Crystal, Symmetry, Case, Method, κ_ph [W/mK], Isotopically pure κ_ph [W/mK], Lattice thermal conductivity κ_L for 100 nm grains [W/mK], Lattice heat diffusivity [mm²/s], Isochoric heat capacity Cv [MJ/(m³ K)], Heat-capacity-weighted mean anharmonic linewidth relative to frequency (%)
sodium calcium pyrophosphate, "P-1, #2", at T = 300 K, r²SCAN, 1.4, 1.4, 1.3, 0.64, 2.19, 4.7